First-principles data

Crystal & Space group & Case & Theory & Result \\
\hline
Nb₄CN₃ & Fmm2, orthorhombic & - & PBEsol & density of states within about 0.4 eV of the Fermi level 0.348 states/eV per atom \\
NbMo intermetallic & R3̄m, rhombohedral & - & LDA & density of states within about 0.4 eV of the Fermi level 0.657 states/eV per atom; energy relative to the Cmmm order -9.661 meV/atom \\
Fe₃CoNi₈ intermetallic & P2/m, monoclinic & uniaxial [001] strain of +2.25% & rVV10 & density of states within about 0.4 eV of the Fermi level 0.873 states/eV per atom; spin polarisation near the Fermi level -56.43 %; largest spin moment on one atom 2.852 μB \\
ZrTi₃Nb₂N₆ (zirconium titanium niobium nitride) & P4/mmm, tetragonal & - & AM05 & density of states within about 0.4 eV of the Fermi level 0.440 states/eV per atom \\
WTiRu₂O₈ (tungsten titanium ruthenium oxide) & P2/m, monoclinic & uniaxial [001] strain of +1.5% & PBEsol & density of states within about 0.4 eV of the Fermi level 0.514 states/eV per atom; energy relative to the unstrained cell 0.945 meV/atom; uniaxial stress, positive in tension 2.024 GPa \\
linnaeite (tricobalt tetrasulfide) & - & +1.5% (110) biaxial strain & r²SCAN & density of states within about 0.4 eV of the Fermi level 0.670 states/eV per atom \\
Pt5SSe6Te3 & P3m1 & +1% biaxial strain in the (0001) plane, other dimensions held & rev-vdW-DF2 & density of states within about 0.4 eV of the Fermi level 0.364 states/eV per atom; energy relative to the unstrained cell 2.825 meV/atom; mean in-plane stress, positive in tension 2.127 GPa \\
σ-Ta₂Al & P4₂/mnm, tetragonal & uniaxial [110] strain of +1% & PBE & density of states within about 0.4 eV of the Fermi level 0.625 states/eV per atom \\